1. Bi₂CaSe₄ [R-3m]: G0W0 with spin-orbit coupling calculated band gap 0.77 eV
2. Ca₈Nb₇VO₃₂ [P1]: r2SCAN meta-GGA bulk modulus 98 GPa